First-principles data

ordered Ba<sub>0.5</sub>Sr<sub>0.5</sub>O (space group P4/mmm) / MN12-SX / theoretical VBM–CBM gap: 3.37 eV